Computed values

| crystal | space group | theory | result |
|---|---|---|---|
| RuNpRhO₆ | P3̄1c | r2SCAN shifted to the HSE06 gap | static refractive index n(0) 3.27; high-frequency dielectric constant 10.7; 589 nm refractive index 4.21; birefringence Δn at long wavelengths 0.186; birefringence at 589 nm 0.308; photon energy at which the direct absorption coefficient reaches 1 μm⁻¹ 1.69 eV |
| SnInF₇ | P2₁/c | HSE06 | calculated band gap Eg 5.70 eV |